Simulation summary

Task: estimate the PET-OMat-S (machine-learned potential) result for Bi_{Ta} (site 2 of 2) in Ta2WMoN4 (#10) (substituted fraction x = 1/8).
Answer: substitution energy 6.63 eV

Q: What does LDA give for Cl_{F} in BaSrAg2Te2F2 (#99) (substituted fraction x = 1/8) (remark: doubtful: it includes the strain energy of another functional's geometry)?
A: The substitution energy is 2.82 eV.

Q: What does PBEsol give for Li_{Au} (next to 12 Pd) in Pd8Au3 (#12) (substituted fraction x = 1/9)?
A: The substitution energy is -0.75 eV.

Q: What does PET-MAD-S 1.6 (machine-learned potential) give for Sr_{K} in KAuBr6 (#2) (substituted fraction x = 1/4)?
A: The substitution energy is -2.56 eV.

Q: What does LDA give for Ag_{Mg} in MgY4Ga3 (#123) (substituted fraction x = 1/4) (remark: doubtful: it includes the strain energy of another functional's geometry)?
A: The substitution energy is -0.63 eV.

Q: What does r2SCAN+D3(BJ)-ATM give for B_{C} (site 1 of 2) in Ti5V2C3 (#166) (substituted fraction x = 1/12) (remark: doubtful: the cells may differ in a second way, such as a distortion that only some of them made, so their differences needn't come from the stated change)?
A: The substitution energy is 1.47 eV.

Q: What does LDA give for Al_{Zn} in V2Ir3Zn (#123) (substituted fraction x = 1/4) (remark: doubtful: it includes the strain energy of another functional's geometry)?
A: The substitution energy is -1.35 eV.

Task: estimate the HSE06 result for P substituting for S (site 5 of 6) in Zn7S6Te (P1) (1 in 12) (remark: doubtful).
Answer: substitution energy 2.47 eV

Q: What does WC give for Ag_{Mo} in β-Mn-type Mo3Al2C (substituted fraction x = 1/12) (remark: doubtful: it includes the strain energy of another functional's geometry)?
A: The substitution energy is 1.80 eV.

Task: estimate the r2SCAN+SOC result for S substituting for Te in Cd4Se3Te (Amm2) (1 in 4) (remark: doubtful: it includes the strain energy of another functional's geometry).
Answer: substitution energy -0.65 eV

Q: What does PBEsol give for Mn substituting for Co in CaCoSi (P4/nmm) (1 in 8)?
A: The substitution energy is 0.64 eV.

Task: estimate the SevenNet-l3i5 (machine-learned potential) result for S_{O} (next to 1 Hf and 1 Zr) in Ba3Hf2ZrO9 (#164) (substituted fraction x = 1/18).
Answer: substitution energy 3.52 eV